Calculated properties

ordered In0.5Ga1.5O3 (Cm)
functional: SevenNet-0 (machine-learned potential)
formation energy from the elements: -1.80 eV atom⁻¹